First-principles data

When a neutral Mo-on-Se antisite (site 2 of 3) in NbMoSe3Te [P3m1] (under +0.8% of biaxial strain in the (0001) plane (on the ordered crystal's own axes), 24-atom cell, from the pure elements) is calculated with r2SCAN+rVV10 (remark: doubtful: it includes the strain energy of another functional's geometry), the E_f is 3.76 eV.
When a B-on-Si substitution (site 3 of 5) in C6 Pb1 Si5 [P3m1] (1 in 15) is calculated with PBE, the lattice parameter along the a axis is 3.166 angstrom, the c lattice constant is 15.85 angstrom, the avg. dopant–NN distance (4 neighbors) is 1.791 angstrom and the lattice volume change on a per-atom basis is -1.900 %.